Computed values

compound & space group & functional & hyperbolic bandwidth [eV] & mean interband ε″ (800–2500 nm) \\
\hline
La5Pt4AuAl15 & I4mm & r2SCAN meta-GGA & 0.00 & 36 \\
ordered AgGa$_{0.5}$Al$_{1.5}$ & #194 & r2SCAN meta-GGA & 0.00 & 89 \\
La2AlSi3 & Imm2 & r2SCAN meta-GGA & 0.00 & 34 \\
Y6RhPt5 & Immm & r2SCAN meta-GGA & 0.00 & 9.8 \\
BaAuGa$_{3}$ & #107 & r2SCAN meta-GGA & 0.00 & 29 \\
Au$_{3}$Zn$_{7}$ & #12 & r2SCAN meta-GGA & 0.00 & 39 \\
Y$_{3}$ScCu$_{4}$ & #123 & r2SCAN meta-GGA & 0.00 & 31 \\
MgZrZn17 & R3m & r2SCAN meta-GGA & 0.00 & 64 \\
SrNi$_{5}$Sn$_{2}$ & #71 & r2SCAN meta-GGA & 0.00 & 39 \\
Y$_{2}$MgRh$_{4}$Ga$_{3}$ & #115 & r2SCAN meta-GGA & 0.00 & 37 \\
Pt$_{3}$AlSi$_{5}$ & #15 & r2SCAN meta-GGA & 0.00 & 24 \\
YPtCu & #63 & r2SCAN meta-GGA & 0.00 & 42 \\
Mg$_{2}$RhGa$_{3}$ & #194 & r2SCAN meta-GGA & 0.00 & 26 \\
ordered ScMg$_{0.5}$Zn$_{0.5}$ & #123 & r2SCAN meta-GGA & 0.00 & 33 \\
ZnHf4N3 & P63/mmc & r2SCAN meta-GGA & 0.00 & 47 \\
Sc$_{2}$Mg$_{3}$AgAu$_{2}$ & #115 & r2SCAN meta-GGA & 0.00 & 38 \\
LaNiPO & #129 & r2SCAN meta-GGA & 0.94 & 1.3 \\
Rb$_{2}$Cu$_{2}$ScS$_{4}$ & #12 & r2SCAN meta-GGA & 0.79 & 2.7 \\
MnNi$_{3}$Zn$_{2}$ & #123 & r2SCAN meta-GGA & 0.00 & 23 \\
Sr$_{2}$Pt$_{3}$InGa$_{4}$ & #115 & r2SCAN meta-GGA & 0.00 & 33 \\
NiRh$_{3}$ & #123 & r2SCAN meta-GGA & 0.00 & 93 \\
Zn$_{5}$Al$_{7}$ & #25 & r2SCAN meta-GGA & 0.00 & 54 \\
NbAgZn$_{2}$ & #123 & r2SCAN meta-GGA & 0.00 & 28 \\
YRhZn2 & Cmcm & r2SCAN meta-GGA & 0.00 & 42 \\